First-principles data

Calculations on the (001) facet of Ir3P3Pt5 (space group I41md, tetragonal) with r2SCAN meta-GGA yield a specific surface energy of 1.32 J m⁻².
With r2SCAN meta-GGA, we obtain for Cd2Sn7Te10 (space group P-3m1, trigonal) a signed distance to the hull of all other phases (positive above) of 28 meV atom⁻¹ and a density of states at the Fermi level of 0.29 per eV per atom.
With HSE06 hybrid DFT, we obtain for B2CdIr5MgNi (space group P2/m, monoclinic) a total magnetic moment per atom of 0.04 Bohr magnetons per atom.
With r2SCAN meta-GGA, we obtain for Si6C6H7 (space group Cm, monoclinic) a V/N of 11.1 Å3/atom.
Calculations on the (112) facet of yttrium monoaluminate (YAlO3) (space group Pnma, orthorhombic) with r2SCAN meta-GGA yield a specific surface energy of 1.66 J m⁻².
With learned potential, on a structure that it relaxed and DFT didn't, we obtain for the (310) facet of Hf9N12Sc (space group P2/m, monoclinic) (slab: large) a ΔE_S* (MLFF energy and relaxation, not DFT-relaxed) of -1.67 eV.
With r2SCAN meta-GGA, we obtain for BaC4V4 (space group P-42m, tetragonal) a theoretical density of 5.02 g cm⁻³, a cohesive energy (E_coh) of 6.02 eV atom⁻¹ and a density of states at the Fermi level of 0.309 per eV per atom.
Calculations on the (01-14) facet of C6Hf5Ti (space group P-3m1, trigonal) with RPBE yield a DFT (RPBE) adsorption energy for N* of -0.18 eV.